compound	symmetry	system	method	remark	result
(001) orthorhombic CrPdAs surface	Pnma, orthorhombic	15.1 Å thick	vdW-DF	-	net magnetic moment μ 1.03 μB/atom
triclinic Mg2Pb2Se3Te	P1, triclinic	neutral Mg-on-Pb antisite (MgPb) (next to 5 Se and 1 Te), 32-atom simulation cell	HSE	-	calculated maximum bandgap in the neighbourhood of the Fermi energy 1.813 eV; calculated energy gap between occupied and unoccupied states 1.813 eV
tetragonal PdZn8	I4/mmm, tetragonal	-	GGA-PBEsol	-	density of states within about 0.4 eV of the Fermi energy 0.265 states/eV per atom
(110) tetragonal ordered IrIn0.5Ga0.5 surface	P4/mmm, tetragonal	10.5 Å thick	HSE12s+SOC	doubtful: it includes the strain energy of another functional's geometry	surface energy γ 1.78 J/m^2
beta-silver aluminum oxide	-	P dopant on an O site (PO) (3-fold site), on 1 of 16 sublattice sites	GGA-PBEsol	-	energy of substitution 4.44 eV
orthorhombic La2Au4Ag3	Fmmm, orthorhombic	-	HSE12	-	density of states within about 0.2 eV of the Fermi energy 0.414 states/eV per atom
trigonal LaH2I	P-3m1, trigonal	-	DD-r2SCANH	-	calculated maximum bandgap in the neighbourhood of the Fermi energy 3.662 eV; calculated energy gap between occupied and unoccupied states 3.662 eV
monoclinic CaFeO2Cl	C2/m, monoclinic	-	r²SCAN	not the ground state	maximum site-projected spin moment 3.925 μB